DFT results

| Formula | Space group | Method | Result |
|---|---|---|---|
| rhombohedral MnO8Se2Sr | R-3 | r2SCAN+U | 298 K rms displacement ⟨u_c²⟩^(1/2) of strontium atoms 0.134 Å; square root of the mean-square displacement (MSD) of Sr along an axis normal to c at 298 K 0.129 Å; 298 K rms displacement ⟨u_c²⟩^(1/2) of manganese atoms 0.105 Å; square root of the mean-square displacement (MSD) of Mn along an axis normal to c at 298 K 0.097 Å; 298 K rms displacement ⟨u_c²⟩^(1/2) of selenium atoms 0.094 Å; square root of the mean-square displacement (MSD) of Se along an axis normal to c at 298 K 0.085 Å |
| rhombohedral N2ScTi | R-3m | r²SCAN | 298 K rms displacement ⟨u_c²⟩^(1/2) of scandium atoms 0.056 Å; square root of the mean-square displacement (MSD) of Sc along an axis normal to c at 298 K 0.052 Å; 298 K rms displacement ⟨u_c²⟩^(1/2) of titanium atoms 0.053 Å; square root of the mean-square displacement (MSD) of Ti along an axis normal to c at 298 K 0.060 Å; 298 K rms displacement ⟨u_c²⟩^(1/2) of nitrogen atoms 0.058 Å; square root of the mean-square displacement (MSD) of N along an axis normal to c at 298 K 0.059 Å |
| rhombohedral O6RhSc3 | R-3 | r²SCAN | 298 K rms displacement ⟨u_c²⟩^(1/2) of scandium atoms 0.065 Å; square root of the mean-square displacement (MSD) of Sc along an axis normal to c at 298 K 0.063 Å; 298 K rms displacement ⟨u_c²⟩^(1/2) of rhodium atoms 0.055 Å; square root of the mean-square displacement (MSD) of Rh along an axis normal to c at 298 K 0.053 Å; 298 K rms displacement ⟨u_c²⟩^(1/2) of oxygen atoms 0.075 Å; square root of the mean-square displacement (MSD) of O along an axis normal to c at 298 K 0.071 Å |
| rhombohedral CaF3In | R3m | r²SCAN | 298 K rms displacement ⟨u_c²⟩^(1/2) of calcium atoms 0.111 Å; square root of the mean-square displacement (MSD) of Ca along an axis normal to c at 298 K 0.098 Å; 298 K rms displacement ⟨u_c²⟩^(1/2) of indium atoms 0.117 Å; square root of the mean-square displacement (MSD) of In along an axis normal to c at 298 K 0.147 Å; 298 K rms displacement ⟨u_c²⟩^(1/2) of fluorine atoms 0.137 Å; square root of the mean-square displacement (MSD) of F along an axis normal to c at 298 K 0.149 Å |
| YNiGe2 | Cmcm | r²SCAN | u_rms(Y) along a at 298 K 0.078 Å; √⟨u_b²⟩ of Y at 298 K 0.087 Å; 298 K rms displacement ⟨u_c²⟩^(1/2) of yttrium atoms 0.082 Å; u_rms(Ni) along a at 298 K 0.085 Å; √⟨u_b²⟩ of Ni at 298 K 0.080 Å; 298 K rms displacement ⟨u_c²⟩^(1/2) of nickel atoms 0.084 Å |
| monoclinic AsBa2NZn | P2_1/m | r2SCAN+rVV10 | u_rms(As) along a at 298 K 0.100 Å; √⟨u_b²⟩ of As at 298 K 0.087 Å; 298 K rms displacement ⟨u_c²⟩^(1/2) of arsenic atoms 0.119 Å; u_rms(N) along a at 298 K 0.099 Å; √⟨u_b²⟩ of N at 298 K 0.111 Å; 298 K rms displacement ⟨u_c²⟩^(1/2) of nitrogen atoms 0.127 Å |
| Ba5SnTe6 | C2/m | r2SCAN+rVV10 | u_rms(Te) along a at 298 K 0.123 Å; √⟨u_b²⟩ of Te at 298 K 0.122 Å; 298 K rms displacement ⟨u_c²⟩^(1/2) of tellurium atoms 0.124 Å |
| SrGa2O4 | P21/c | r²SCAN | u_rms(Sr) along a at 298 K 0.093 Å; √⟨u_b²⟩ of Sr at 298 K 0.092 Å; 298 K rms displacement ⟨u_c²⟩^(1/2) of strontium atoms 0.084 Å; u_rms(Ga) along a at 298 K 0.087 Å; √⟨u_b²⟩ of Ga at 298 K 0.074 Å; 298 K rms displacement ⟨u_c²⟩^(1/2) of gallium atoms 0.081 Å |